Simulation summary

Crystal; Symmetry; Theory; Formation energy [eV atom⁻¹]
C₉H₉F₃N₄O₄; P-1; r²SCAN+rVV10; -0.61
Rb2CrTiS4; Fddd; r²SCAN+rVV10; -1.37